Computed values

With DFT (r2SCAN), we obtain for P<sub>N</sub> (site 4 of 4) in Hf<sub>2</sub>Ti<sub>5</sub>N<sub>7</sub> in R-3m, #166 (14.3% P-doped) a mean density of states in a window of roughly ±0.4 eV centred on E<sub>F</sub> of 0.422 states/eV per atom.
With rMS-RPBEl, we obtain for SrIrBN in P4/nmm, #129 (remark: doubtful: it includes the strain energy of another functional's geometry) a ΔH<sub>f</sub> of -0.65 eV/atom.
With hybrid DFT (HSE06), we obtain for the (100) facet of Sr<sub>2</sub>MnO<sub>3</sub>Cl in P4/nmm, #129 (9.6 Å slab) (remark: doubtful) a computed bandgap energy of 1.08 eV.
Calculations on SnGeSi<sub>10</sub> in P3m1, #156 with r2SCAN+SOC yield a computed energy separation between the highest filled and lowest empty states of 0.019 eV.